Calculated properties

crystal  space group  method  nearest neighbours (Se–Se) [Å]  nearest neighbours (Au–Se) [Å]  nearest neighbours (Ba–Se) [Å]
AuBaSe3  P21/m  r2SCAN+rVV10  2.39  2.46  3.28